DFT results

compound	symmetry	theory	colour CIELAB (L*)	colour CIELAB (a*)	colour CIELAB (b*)	colour CIELAB (C*)
Ca4MgPt	F-43m, cubic	r²SCAN	86	-2	10	11